Simulation summary

Within r2SCAN+rVV10, a Pca2_1 Hf0.5Zr0.5O2 (011) slab in vacuum (8 cation layers) (polar axis c, Hf and Zr in alternate planes, 1×2 cell, with 3 × (OH⁻ added on the positive face and H⁺ added on the negative face) per 75 Å² cell) (remark: not checked against measurements; it may have no barrier to the lower form; only metastable) is found to have a vertical distance from cation layer 7 to cation layer 8, counted from the surface with positive bound charge of 1.661 Å.